First-principles data

| crystal | space group | case | theory | remark | result |
|---|---|---|---|---|---|
| AlGaIn2Sb4 | P3m1 | - | PET-OMAD-S (machine-learned potential) | - | elastic stiffness coefficient c44 19.43 GPa; Poisson's ratio from the Hill-averaged bulk and shear moduli 0.287; Vickers hardness (empirical model) 3.331 GPa; longitudinal sound velocity v_l (polycrystalline) 3.719 km s⁻¹; S-wave velocity of the polycrystalline material 2.034 km s⁻¹; Debye temperature from elastic constants 213.4 K |
| PbCdRb2Te4 | I-42m | - | BLYP+D3 | - | elastic stiffness coefficient c44 8.33 GPa; Poisson's ratio from the Hill-averaged bulk and shear moduli 0.277; longitudinal sound velocity v_l (polycrystalline) 2.544 km s⁻¹; S-wave velocity of the polycrystalline material 1.414 km s⁻¹; Debye temperature from elastic constants 138.7 K |
| AlIn3NP3 | P3m1 | - | MACE-MPA-0 (machine-learned potential) | - | elastic stiffness coefficient c44 29.03 GPa; Poisson's ratio from the Hill-averaged bulk and shear moduli 0.309; Vickers hardness (empirical model) 5.178 GPa; longitudinal sound velocity v_l (polycrystalline) 5.249 km s⁻¹; S-wave velocity of the polycrystalline material 2.758 km s⁻¹; Debye temperature from elastic constants 327.6 K |
| ZnCd2MgSe4 | P-42m | - | PET-MAD-S 1.6 (machine-learned potential) | - | elastic stiffness coefficient c44 27.21 GPa; Poisson's ratio from the Hill-averaged bulk and shear moduli 0.333; longitudinal sound velocity v_l (polycrystalline) 3.941 km s⁻¹; S-wave velocity of the polycrystalline material 1.973 km s⁻¹; Debye temperature from elastic constants 220.9 K |
| CdGaAsSe | R3m | - | vdW-DF2 | - | elastic stiffness coefficient c44 18.25 GPa; Poisson's ratio from the Hill-averaged bulk and shear moduli 0.278; longitudinal sound velocity v_l (polycrystalline) 3.757 km s⁻¹; S-wave velocity of the polycrystalline material 2.082 km s⁻¹; Debye temperature from elastic constants 224.7 K |
| LuZnPO | R-3m | - | MACE-MPA-0 (machine-learned potential) | - | elastic stiffness coefficient c44 44.85 GPa; Poisson's ratio from the Hill-averaged bulk and shear moduli 0.291; longitudinal sound velocity v_l (polycrystalline) 4.931 km s⁻¹; S-wave velocity of the polycrystalline material 2.676 km s⁻¹; Debye temperature from elastic constants 352.7 K |
| Ag3TeSe3Br | R3m | - | PET-OMat-S (machine-learned potential) | - | elastic stiffness coefficient c44 8.52 GPa; Poisson's ratio from the Hill-averaged bulk and shear moduli 0.340; longitudinal sound velocity v_l (polycrystalline) 2.852 km s⁻¹; S-wave velocity of the polycrystalline material 1.405 km s⁻¹; Debye temperature from elastic constants 151.8 K |
| SnZr2 | I4/mcm | - | PET-OMat-S (machine-learned potential) | - | elastic stiffness coefficient c44 82.11 GPa; Poisson's ratio from the Hill-averaged bulk and shear moduli 0.239; longitudinal sound velocity v_l (polycrystalline) 5.225 km s⁻¹; S-wave velocity of the polycrystalline material 3.060 km s⁻¹; Debye temperature from elastic constants 355.0 K |
| RhRuZr6 | I4/mmm | - | PET-OMat-S (machine-learned potential) | - | elastic stiffness coefficient c44 50.01 GPa; Poisson's ratio from the Hill-averaged bulk and shear moduli 0.323; longitudinal sound velocity v_l (polycrystalline) 4.749 km s⁻¹; S-wave velocity of the polycrystalline material 2.430 km s⁻¹; Debye temperature from elastic constants 297.3 K |
| TcRb2CsO4 | I-42m | - | MACE-MPA-0 (machine-learned potential) | - | elastic stiffness coefficient c44 5.95 GPa; Poisson's ratio from the Hill-averaged bulk and shear moduli 0.378; longitudinal sound velocity v_l (polycrystalline) 2.738 km s⁻¹; S-wave velocity of the polycrystalline material 1.212 km s⁻¹; Debye temperature from elastic constants 142.9 K |
| In5N3As2 | R3m | - | PET-OMat-S (machine-learned potential) | - | elastic stiffness coefficient c44 26.38 GPa; Poisson's ratio from the Hill-averaged bulk and shear moduli 0.340; Vickers hardness (empirical model) 3.975 GPa; longitudinal sound velocity v_l (polycrystalline) 4.213 km s⁻¹; S-wave velocity of the polycrystalline material 2.075 km s⁻¹; Debye temperature from elastic constants 252.2 K |
| In9Ir2Sr | P6/mmm | - | MACE-MPA-0 (machine-learned potential) | - | elastic stiffness coefficient c44 23.86 GPa; Poisson's ratio from the Hill-averaged bulk and shear moduli 0.360; longitudinal sound velocity v_l (polycrystalline) 3.037 km s⁻¹; S-wave velocity of the polycrystalline material 1.421 km s⁻¹; Debye temperature from elastic constants 163.0 K |
| RbIF6 | R-3m | - | PET-MAD-S 1.6 (machine-learned potential) | - | elastic stiffness coefficient c44 5.90 GPa; Poisson's ratio from the Hill-averaged bulk and shear moduli 0.262; longitudinal sound velocity v_l (polycrystalline) 2.824 km s⁻¹; S-wave velocity of the polycrystalline material 1.605 km s⁻¹; Debye temperature from elastic constants 204.4 K |
| AlIrFe6 | R-3m | - | PET-OMat-S (machine-learned potential) | - | elastic stiffness coefficient c44 60.03 GPa; Poisson's ratio from the Hill-averaged bulk and shear moduli 0.298; longitudinal sound velocity v_l (polycrystalline) 5.088 km s⁻¹; S-wave velocity of the polycrystalline material 2.730 km s⁻¹; Debye temperature from elastic constants 393.4 K |
| TaCaNO2 | P4mm | - | SevenNet-l3i5 (machine-learned potential) | - | elastic stiffness coefficient c44 37.57 GPa; Poisson's ratio from the Hill-averaged bulk and shear moduli 0.310; longitudinal sound velocity v_l (polycrystalline) 4.950 km s⁻¹; S-wave velocity of the polycrystalline material 2.597 km s⁻¹; Debye temperature from elastic constants 362.7 K |
| MgAlAsSe | R3m | - | PET-OMat-S (machine-learned potential) | - | elastic stiffness coefficient c44 19.30 GPa; Poisson's ratio from the Hill-averaged bulk and shear moduli 0.297; longitudinal sound velocity v_l (polycrystalline) 5.090 km s⁻¹; S-wave velocity of the polycrystalline material 2.735 km s⁻¹; Debye temperature from elastic constants 310.2 K |
| Hg4Mg3Se7 | R3m | - | PBEsol | - | elastic stiffness coefficient c44 12.79 GPa; Poisson's ratio from the Hill-averaged bulk and shear moduli 0.368; longitudinal sound velocity v_l (polycrystalline) 3.348 km s⁻¹; S-wave velocity of the polycrystalline material 1.530 km s⁻¹; Debye temperature from elastic constants 169.7 K |
| Ga3Ag2Ba | P6/mmm | - | SevenNet-l3i5 (machine-learned potential) | - | elastic stiffness coefficient c44 10.71 GPa; Poisson's ratio from the Hill-averaged bulk and shear moduli 0.435; longitudinal sound velocity v_l (polycrystalline) 2.818 km s⁻¹; S-wave velocity of the polycrystalline material 0.954 km s⁻¹; Debye temperature from elastic constants 114.4 K |
| NiYO2 | P4/mmm | lattice fixed to that of LaNiO2 | HSE06 | doubtful | elastic stiffness coefficient c44 2.02 GPa; maximum local spin moment 1.033 μ_B; Poisson's ratio from the Hill-averaged bulk and shear moduli 0.358 |
| Nb3Cr8Zn | P3m1 | - | PET-OMat-S (machine-learned potential) | - | elastic stiffness coefficient c44 56.44 GPa; Poisson's ratio from the Hill-averaged bulk and shear moduli 0.348; longitudinal sound velocity v_l (polycrystalline) 6.118 km s⁻¹; S-wave velocity of the polycrystalline material 2.950 km s⁻¹; Debye temperature from elastic constants 413.0 K |
| CoPdGe2Si2 | R-3m | - | MACE-MPA-0 (machine-learned potential) | - | elastic stiffness coefficient c44 38.77 GPa; Poisson's ratio from the Hill-averaged bulk and shear moduli 0.396; longitudinal sound velocity v_l (polycrystalline) 5.049 km s⁻¹; S-wave velocity of the polycrystalline material 2.098 km s⁻¹; Debye temperature from elastic constants 282.3 K |
| Sn6Pd4AuCo | P-3m1 | - | MACE-MPA-0 (machine-learned potential) | - | elastic stiffness coefficient c44 44.83 GPa; Poisson's ratio from the Hill-averaged bulk and shear moduli 0.365; longitudinal sound velocity v_l (polycrystalline) 3.656 km s⁻¹; S-wave velocity of the polycrystalline material 1.683 km s⁻¹; Debye temperature from elastic constants 206.0 K |
| Mg2YSbO6 | R3 | - | SevenNet-0 (machine-learned potential) | - | elastic stiffness coefficient c44 76.24 GPa; Poisson's ratio from the Hill-averaged bulk and shear moduli 0.285; longitudinal sound velocity v_l (polycrystalline) 6.978 km s⁻¹; S-wave velocity of the polycrystalline material 3.829 km s⁻¹; Debye temperature from elastic constants 553.0 K |
| NpSbS | P4/nmm | - | PET-OMat-S (machine-learned potential) | - | elastic stiffness coefficient c44 43.10 GPa; Poisson's ratio from the Hill-averaged bulk and shear moduli 0.204; longitudinal sound velocity v_l (polycrystalline) 3.717 km s⁻¹; S-wave velocity of the polycrystalline material 2.267 km s⁻¹; Debye temperature from elastic constants 260.1 K |